DFT results

MACE-MPA-0 (machine-learned potential) run on Sr₂HfTaO₆ in P4/mcc finished: ΔE_f = -3.27 eV per atom
PBE run on 6H-ZnS, P63mc symmetry prior to optimization finished: ΔE_f = -0.82 eV per atom; vs experimental value: ZnS (sphalerite, F-43m): formation enthalpy -206 kJ/mol (298 K)
PBE+U run on MnTlF₅ in Pnma finished: ΔE_f = -2.48 eV per atom
LDA run on CdInGe in F-43m finished: ΔE_f = 0.15 eV per atom
optB88-vdW run on SnCdS₂ in P6̄m2 finished: ΔE_f = -0.44 eV per atom
PBE run on Al₃P₂As in Pmm2 finished: ΔE_f = -0.58 eV per atom
r2SCAN+rVV10 run on Zn₂SSe in Amm2 finished: ΔE_f = -0.54 eV per atom
MACE-MPA-0 (machine-learned potential) run on Mg₆S₅Te in P3m1 finished: ΔE_f = -1.31 eV per atom